Computed values

ScCu4In3O8 (P2/m, #10), neutral Cu vacancy (VCu) (site 2 of 2), 32-atom cell, from the pure elements
functional: r²SCAN+D3(BJ)-ATM
remark: doubtful: it includes the strain energy of another functional's geometry
E_form: 1.4 eV